Simulation summary

GGA-PBEsol run on ordered Ga0.5Al0.5Sb (C222), neutral antimony vacancy (site 1 of 2), 24-atom supercell, elemental reference states finished: defect formation energy = 3.02 eV
GGA-PBEsol run on Ti3PtSi4 (Pm), neutral Ti vacancy (site 1 of 3), 32-atom cell finished: density of states within about 0.4 eV of the Fermi energy = 0.569 states/eV per atom
HSE06 hybrid DFT run on CaAuAl4Ge2 (R-3m), neutral germanium-on-gold antisite defect, 32-atom supercell, elemental reference states (remark: doubtful: it includes the strain energy of another functional's geometry) finished: defect formation energy = 1.74 eV
SG4 run on Ti6C2NO3 (C2/m), neutral oxygen vacancy (site 2 of 2), 36-atom host supercell finished: density of states within about 0.4 eV of the Fermi energy = 0.436 states/eV per atom
r2SCAN meta-GGA run on TaPd9Zn2 (P4/mmm) finished: density of states within about 0.4 eV of the Fermi energy = 0.677 states/eV per atom
GGA-PBEsol run on Hf5Si3 (P63/mcm), potassium substitutional on hafnium (15-fold site), 1 out of 20 finished: substitution energy E_sub = 4.37 eV
r2SCAN meta-GGA run on BaRuIn3 (Pm-3m), neutral ruthenium vacancy, 40-atom host supercell finished: mean radial displacement of the defect's first coordination shell (positive outward) = -0.256 Å, maximum change in position of a host atom = 0.256 Å
optB88-vdW run on Sn3Ge5Se3Te5 (Pm), neutral native tin interstitial, 32-atom supercell, elemental reference states (remark: doubtful: it includes the strain energy of another functional's geometry) finished: defect formation energy = 1.88 eV